First-principles data

Task: estimate the optPBE-vdW result for La$_{4}$ZnAg$_{5}$ (Amm2).
Answer: formation energy from the elements -0.33 eV per atom

Q: What does r2SCAN give for Zr$_{2}$AuGa$_{3}$ (R-3m)?
A: The formation energy from the elements is -0.58 eV per atom.

Q: What does PBEsol give for Fe5Zn2Si (Cmmm) (remark: not the ground state)?
A: The formation energy from the elements is -0.11 eV per atom.

Q: What does PET-OMAD-S (machine-learned potential) give for KInBa2Br6 (R3)?
A: The formation energy from the elements is -1.86 eV per atom.

Q: What does PBEsol give for Zr$_{3}$Si$_{4}$C$_{7}$ (R3m)?
A: The formation energy from the elements is -0.03 eV per atom.

Task: estimate the PBEsol result for CdMnGe (P4/nmm).
Answer: formation energy from the elements 0.02 eV per atom

Task: estimate the MACE-MPA-0 (machine-learned potential) result for ZrCoGa5 (P4/mmm).
Answer: formation energy from the elements -0.44 eV per atom

Task: estimate the r2SCAN-L result for Cr3Ge (Fm-3m) (remark: doubtful: it includes the strain energy of another functional's geometry).
Answer: formation energy from the elements 0.06 eV per atom

Task: estimate the HSE06 result for NbWMo$_{4}$ (Cmmm).
Answer: formation energy from the elements -0.08 eV per atom

Q: What does PBEsol give for ordered Hg$_{0.2}$Mg$_{0.8}$S (I-4)?
A: The formation energy from the elements is -1.16 eV per atom.

Q: What does MS-B86bl give for HfAg3 (P4/nmm) (remark: doubtful: it includes the strain energy of another functional's geometry)?
A: The formation energy from the elements is -0.04 eV per atom.

Q: What does SevenNet-0 (machine-learned potential) give for NbCoSn (P-62m) (remark: doubtful: it relaxed to a cell whose proportions differ from the given one's by over 8%)?
A: The formation energy from the elements is -0.16 eV per atom.

Task: estimate the r2SCAN result for Ti$_{3}$Ru$_{4}$Ir$_{2}$Al$_{3}$ (P-3m1) (remark: doubtful: it includes the strain energy of another functional's geometry).
Answer: formation energy from the elements -1.01 eV per atom

Task: estimate the MACE-MPA-0 (machine-learned potential) result for TaCoAg$_{2}$Al$_{4}$ (P4/mmm).
Answer: formation energy from the elements -0.14 eV per atom

Q: What does vdW-DF-cx give for In2TeSe (Fmmm)?
A: The formation energy from the elements is -0.38 eV per atom.

Q: What does PBEsol give for Si2Ge (P63/mmc)?
A: The formation energy from the elements is 0.43 eV per atom.

Task: estimate the mBEEF result for MgCo2Cd (P4/mmm) (remark: not the ground state; doubtful).
Answer: formation energy from the elements 0.07 eV per atom

Q: What does AM05 give for Ag$_{2}$POF$_{5}$ (Imm2)?
A: The formation energy from the elements is -1.66 eV per atom.

Q: What does MACE-MPA-0 (machine-learned potential) give for NaTi2PbO6 (C2/c)?
A: The formation energy from the elements is -2.49 eV per atom.

Q: What does r2SCAN+D3(BJ) give for HfPtS$_{4}$ (P-3m1)?
A: The formation energy from the elements is -1.20 eV per atom.

Task: estimate the r2SCAN result for Cu$_{4}$In$_{3}$Sn$_{3}$ (P3m1).
Answer: formation energy from the elements 0.01 eV per atom

Task: estimate the HSE06 result for CaV$_{2}$O$_{4}$ (Cmcm) (remark: not the ground state; doubtful).
Answer: formation energy from the elements -2.55 eV per atom

Q: What does AM05 give for MgScInAl (Pmmm)?
A: The formation energy from the elements is -0.36 eV per atom.

Q: What does rVV10 give for Hf$_{2}$SnV$_{2}$Te$_{10}$ (P-3m1)?
A: The formation energy from the elements is -0.39 eV per atom.

Task: estimate the rev-vdW-DF2 result for Ga$_{2}$Bi$_{2}$Te$_{5}$ (P-3m1).
Answer: formation energy from the elements -0.20 eV per atom

Task: estimate the PET-OMat-S (machine-learned potential) result for RuCo$_{3}$Ni$_{3}$ (R3m).
Answer: formation energy from the elements 0.09 eV per atom

Task: estimate the LDA result for La$_{2}$Pt$_{3}$Zn$_{3}$ (Amm2).
Answer: formation energy from the elements -0.66 eV per atom

Task: estimate the r2SCAN result for Nb3ZrBi2P2 (P3m1).
Answer: formation energy from the elements -0.62 eV per atom

Q: What does PET-OMat-S (machine-learned potential) give for Fe$_{3}$Ir$_{4}$Si (I4/mmm) (remark: not the ground state)?
A: The formation energy from the elements is -0.16 eV per atom.

Task: estimate the r2SCAN result for RbNa$_{2}$Bi (Pmmn).
Answer: formation energy from the elements -0.50 eV per atom

Q: What does PBEsol give for Co$_{2}$PdPtNi$_{5}$ (P-1) (P-1-ordered, unlike-pair fraction 0%) (remark: doubtful: it relaxed to a cell whose proportions differ from the given one's by over 8%)?
A: The formation energy from the elements is 0.00 eV per atom.

Q: What does HSE06+D3(BJ) give for zinc aluminum selenide (R-3m) (remark: doubtful: it includes the strain energy of another functional's geometry)?
A: The formation energy from the elements is -0.86 eV per atom.